First-principles data

When trigonal RbBi2ClF6 (P-3m1) is calculated with HSE, the theoretical minimum direct band gap is 5.74 eV, the mass density is 6.22 g cm⁻³ and the formation energy with respect to competing phases is 45 meV atom⁻¹. We ran HSE on tetragonal Na2PdCl4 (P4/mmm) and found that its theoretical minimum direct band gap is 2.82 eV. We ran r²SCAN on hexagonal CeAuSn (P6_3mc) and found that its theoretical minimum direct band gap is 0.11 eV. When orthorhombic HgC2H6 (Pnnm) is calculated with r2SCAN+D4, the theoretical minimum direct band gap is 4.49 eV.